Calculated properties

AM05 predicts that Pd4Mg3Al (P4/mmm, tetragonal) (P4/mmm-ordered, unlike-pair fraction 33%) (remark: doubtful: it includes the strain energy of another functional's geometry) has an energy relative to the Im-3m order of -8.018 meV/atom. optB88-vdW predicts that V4MnMo3 (P4/mmm, tetragonal) (P4/mmm-ordered, unlike-pair fraction 33%) (remark: doubtful: it includes the strain energy of another functional's geometry) has an energy relative to the Im-3m order of -1.899 meV/atom.